Simulation summary

Q: What does HSE06 on r2SCAN+rVV10 geometries give for wurtzite-structure GaN containing 4.17 at.% lithium and 4.17 at.% tantalum relative to total cations (0 GPa, one Ga44Li2Ta2N48 quasirandom supercell, spatially uniform +P to −P switching through P6_3/mmc)?
A: The calculated electronic band gap (at the transition state) is 2.56 eV.

Q: What does hybrid DFT (HSE06) give for a Si atom (bonded to 2 N at 1.71 to 1.72 Å and 2 Si at 2.32 to 2.37 Å; bonded to the added N; 1.3 Å into the Si from the interface) at a regular Si-Si bond with added N (charge -1; 1.0 Å into the Si from the interface) in a stack of N-incorporated SiO2 on Si(001) (remark: one small model of the interface)?
A: The IAO-derived net atomic charge q(Si) in the ground state is 0.86 e.

Task: estimate the rev-vdW-DF2 + harmonic transition-state theory result for subsurface P migration toward the Si-terminated (112) surface of tetragonal-phase MoSi2 (phosphorus at 1.2 atoms/nm², resurfacing from the most favorable site at most 2.15 Å deep to the most favorable surface site) (remark: not checked against measurements; a host atom moved far off its site; metastable, as a structure with a displaced host atom lies over 1 eV lower; the saddle leads to a state with a displaced host atom).
Answer: log₁₀(k/s⁻¹) at 200 °C 12.3, log₁₀(k/s⁻¹) at 300 °C 12.5 and log₁₀(k/s⁻¹) at 400 °C 12.6

Task: estimate the r2SCAN+rVV10//rev-vdW-DF2 result for the reaction Sc(cyclo[CCHCHCHCH])Cp2* → ScCp2* + cyclo[CCHCHCHCH]* on Sc/Si-terminated ScSi(010) (axes c < a < b) (remark: this method puts whole depositions too far uphill; an adsorbate's ring lies on the surface, and has nearly left its metal).
Answer: reaction energy for separately adsorbed reactants and products 0.13 eV

Q: What does DD-PBE0 on HSE06 geometries give for Ba on Hf's site next to Ta on Hf's site in monoclinic HfO2 in P21/c (charge -2, spin 1/2, about C1 symmetry, nucleus: Hf with 7 O at 2.04 to 2.24 Å, 4.02 Å from the atom with the most spin) (remark: hardly checked against measurements for such a metal; the isotropic part lacks core polarization)?
A: The Hf-177 isotropic HFCC is 5.77 MHz and the axial part (A∥ − A_iso)/2 of the ¹⁷⁷Hf hyperfine tensor is 0.47 MHz.

Q: What does PBEsol on HSE06 geometries give for the (Zr_{Al} + H_{i}) complex in wurtzite AlN in P6_3mc (charge +1, spin 1/2, about Cs symmetry, nucleus: Zr with 5 N at 2.04 to 2.90 Å and 1 H at 2.09 Å, part of the defect, 2.09 Å from the atom with the most spin) (remark: this charge is never the stable one; the sign means little, as η is near 1)?
A: The CQ(⁹¹Zr) is -25.7 MHz.

Q: What does LC-ωPBE-D3(BJ)/SMD//B3LYP-D4 give for the aqueous cleavage of the Si-Ge bond of SiH(GeH3)(OH)-GeH3 (a cluster model of SiGe) by acid hydrolysis with H3O⁺ (3 further explicit waters, etchant at 1 mol/L, direct path with no adduct) (remark: this method missed its lab check; the change with temperature is unreliable; probably too high, as the hydronium must stay beside the bond; ωB97M-V's barriers for Ge and SiGe are far above those from measured etch rates)?
A: The log10(k_Eyring/s⁻¹) per bond at 80 °C with 1 mol/L etchant is -11.4 and the log10(k_Eyring/s⁻¹) per bond at 160 °C with 1 mol/L etchant is -8.9.

Q: What does RPBE give for Ru substituting for Ni at the coincidence interface of NiAl(110) with Ru(0001) (one impurity atom per 0.93 nm², near-coincidence match of 8:15 surface cells, in-plane rotation 30°, misfit accommodated by straining the ruthenium -0.2% and -2.2%) (remark: not checked against measurements; an idealized interface, with no sites tried inside the Ru)?
A: The impurity segregation energy at the most favourable site with respect to a substitutional lattice site in bulk NiAl (negative = exothermic) is -0.11 eV.

Task: estimate the DFT (r2SCAN) result for a regular Hf-O bond near the interface of HfO2/nitrided SiO2 on Si(001) (1.1 Å into the amorphous SiO2 from interface 2, the first interface of SiO2 with HfO2, total charge 0, reaction: Hf-O + HF → Hf-F + H-O) (remark: one path at one site in one model; may include a change elsewhere in the stack; the end is hardly a minimum; no saddle lies above both ends; only H's modes are counted, with one too many at the saddle; not checked against measurements).
Answer: zero-point energy of the transition state minus that of the reactant state, with hydrogen 0.026 eV, zero-point energy correction to the forward activation energy, with deuterium 0.018 eV, zero-point energy correction to the reverse barrier for hydrogen 0.004 eV, ZPVE correction to the reverse reaction barrier with D 0.003 eV, change in reaction energy due to zero-point energy, for hydrogen 0.022 eV and ZPE correction to ΔE_rxn with D in place of H 0.016 eV

Task: estimate the harmonic transition-state theory on rev-vdW-DF2 result for SiH2I2* → SiHI2* + H* on Mo3Si(110), Si-terminated, 3.7 N(CH3)2 nm⁻² precoverage (supercell area of 1.35 nm²) (remark: this method missed its lab check on clean surfaces' barriers; the layer rearranges into a higher form than its reference, and a lower one may exist; the search may have missed a lower arrangement of the layer; any barrier to entering the layer is left out).
Answer: log10 of the unblocked reaction probability per gas-surface encounter at 300 °C (no blocking by the layer) 0.0

Task: estimate the hybrid DFT (HSE06) result for an N dangling bond plus added H (two Si back-bonds) near the Si3N4/Al0.25Ga0.75N polar-face interfaces (depth 3.4 Å in a-Si3N4 from interface 2 with the N face (000-1) of Al0.25Ga0.75N) (remark: one site in one model; a lower structure may be missing; not checked against measurements).
Answer: H binding energy, EF at the center of the Al0.25Ga0.75N band gap, reference interstitial H 5.7 Å into amorphous Si3N4, positive when bound 1.69 eV

Q: What does RPBE//r2SCAN+rVV10 give for the reaction PH3(g) + Cl* → PH2* + HCl(g) (exchange with a surface group; the molecule's H atom bonds to the surface group's Cl atom, and the rest of the molecule stays on the surface) at a surface In atom on otherwise unpassivated InAs(110) surface (H* on an As next to the site, 1.57 nm² cell) (remark: not checked against measurements)?
A: The adsorption energy of the reactant before it reacts (negative values mean binding) is -0.28 eV and the reaction energy from separated reactants to separated products is 0.98 eV.

Q: What does DFT (r2SCAN) give for germanium diffusion via vacancies in CNTi2 in I4_1/amd (ordered alloy, substitutional on the Ti site, paired with a Ti vacancy) (remark: this method missed its lab check)?
A: The diffusion activation energy at constant vacancy concentration is 3.61 eV.

Task: estimate the LC-ωPBE-D3(BJ)/SMD//B3LYP-D4 result for Si–O bond cleavage in Si(OH)2F-OSi(OH)3 (a cluster model of SiO2) by HF in aqueous solution (1 M etchant, 6 more waters treated explicitly, associative channel) (remark: this method missed its lab check; the change with temperature is unreliable).
Answer: log10(k_Eyring/s⁻¹) per bond at 80 °C with 1 mol/L etchant 5.0

Q: What does r2SCAN ΔSCF on r2SCAN+rVV10 geometries give for a C atom (bonded to H and 2 C, and to Ni of the surface) of intact adsorbed CoCp2 on bare NiSi(010), in the setting Pnma, whose b is the shortest axis (coverage 0.89 per nm²) (remark: not checked against measurements; the thin slab distorts; the surface is metastable, as it has a lower form; partly dissociated, with a bond stretched by over 18%; a bond of the surface opens)?
A: The shift in C 1s core ionisation energy (binding energy plus adsorbate-free surface work function) relative to carbon attached to 4 H in CH4 gas is -1.94 eV, the C 1s binding-energy shift excluding final-state relaxation, with the pre-adsorption surface work function added (reference: C bonded to 4 H in gas-phase CH4) is 2.23 eV and the final-state (FS) term of the C 1s CLS (ref. C bound to 4 H in CH4 gas, adsorbate-free surface WF added) is -4.17 eV.

Task: estimate the DD-r2SCAN result for Hg on Ti's site in tetragonal SrTiO3 in I4/mcm (net spin 1 μB at charge +1 and 0 μB at charge 0, in a metastable form at charge +1) (remark: one charge is never the lowest (negative U); depends on the cell's size; may include a distortion of the host itself).
Answer: configuration coordinate displacement ΔQ for the +1/0 transition 3.69 amu^½ Å and peak atomic displacement for the +1/0 charge-state pair 0.27 Å

Q: What does DFT (r2SCAN) give for lanthanum diffusion via vacancies in Zr in P6_3/mmc (replacing zirconium, with a zirconium-site vacancy as its partner) (remark: not checked against measurements)?
A: The migration energy for three-dimensional diffusion is 0.93 eV, the E_saddle,max (solute hops) − E_min (solute–vacancy pair) is 0.93 eV and the binding energy of the solute–vacancy pair (positive values mean binding) is 0.48 eV.

Q: What does RPBE on r2SCAN geometries give for Be impurity in NV in P-6m2 (element-rich limits at μi = μi(pure element) or where a vacancy formation energy reaches zero, other compounds neglected) (remark: the same calculation in r2SCAN missed its lab check; a structure wasn't relaxed in its final electronic state; this route is in doubt)?
A: The equilibrium Ea for V-vacancy-assisted diffusion from the ground-state site, V-rich is 6.68 eV, the equilibrium activation energy Q for diffusion via N vacancies in the V-rich limit, measured from its lowest-energy site is 4.68 eV, the equilibrium activation energy Q for diffusion via V vacancies in the N-rich limit, measured from its lowest-energy site is 3.41 eV and the equilibrium Ea for N-vacancy-assisted diffusion from the ground-state site, N-rich is 9.19 eV.

Q: What does r2SCAN+rVV10 give for the reaction O-AlMeCl* + H2O → O-AlCl(OH)* + CH4 (co-reactant's ligand exchange; following O-H* + AlMe2Cl → O-AlMeCl* + CH4; the grafted Al is bonded to two O and one OH of the surface) on hydroxylated ZrO2(001) of the monoclinic phase, with 7.5 bridging OH groups per nm² (cell area 1.07 nm²) (remark: this method missed its lab check on barriers; a higher saddle may lie on the way; the barrier may be largely the molecule's release from another site)?
A: The activation energy Ea measured from the adsorbed state is 1.09 eV, the ΔETS (vs. separated reactants) is 0.02 eV and the reverse barrier height measured from the adsorbed product state is 1.91 eV.

Task: estimate the LDA on r2SCAN+rVV10 geometries result for a free-standing wurtzite (P6_3mc) ZnO(10-10) slab with 6 cation layers (p(2×1), clean surfaces, 1 Mg on Zn sites per 34 Å², dopants one cation layer below the surface) (remark: not checked against measurements).
Answer: solution energy (taking up rock-salt MgO and giving off wurtzite ZnO) 0.265 eV per Mg and doping-induced change in the vacuum level difference (dopant-side surface minus opposite surface) 0.02 eV

Q: What does PBEsol ΔSCF on r2SCAN geometries give for Al on La's site next to a vacancy of La in hexagonal La2O3 in P-3m1 (charge -3, atom: O with 1 Al at 1.78 Å and 3 La at 2.45 to 3.06 Å, 1.8 Å from the defect) (remark: such values missed their lab check)?
A: The O 1s core-level shift relative to the same site in the perfect crystal is -0.19 eV and the O 1s binding energy minus its site-averaged value in the defect-free lattice is -0.06 eV.

Task: estimate the RPBE//r2SCAN+rVV10 result for the removal of one surface atom as SiCl4(g) on 4H-SiC(11-20), clean before adsorbing 18.6 Cl nm⁻² (1.07 nm² supercell) (remark: not checked against measurements; a rebuilt layer, which a real surface needn't reach; an upper bound).
Answer: minimum removal energy over the sites sampled, any ligands coming from the surface -2.91 eV

Task: estimate the ωB97M-V//ωB97X-D3(BJ) result for the vapor-phase ligand metathesis of BH(CH3)2 with AlH3 giving BH2CH3 and AlH2(CH3) (remark: not checked against measurements).
Answer: ΔH of reaction at 298 K 11.1 kJ/mol, ΔGr at 1 bar and 100 °C 3.1 kJ/mol, ΔGr at 1 bar and 200 °C 1.0 kJ/mol, ΔGr at 1 bar and 300 °C -1.1 kJ/mol and ΔGr at 1 bar and 400 °C -3.3 kJ/mol

Q: What does DFT (r2SCAN) give for a freestanding 0.65 nm thick membrane with (11-20) surface orientation, made of MoP in P-6m2 (slab of 4 atomic layers, ordered N adlayer (5.6 atoms/nm²) on the top surface, 300 K, transport along [0001]) (remark: not checked against measurements; magnetic here, unlike the bulk, perhaps spuriously; functionals differ widely on its moments)?
A: The width-normalized ballistic conductance at ΔEF = -0.2 eV is 3.58 G₀/nm, the width-normalized ballistic conductance at ΔEF = -0.1 eV is 3.15 G₀/nm, the width-normalized ballistic conductance at ΔEF = +0.1 eV is 2.84 G₀/nm and the width-normalized ballistic conductance at ΔEF = +0.2 eV is 3.04 G₀/nm.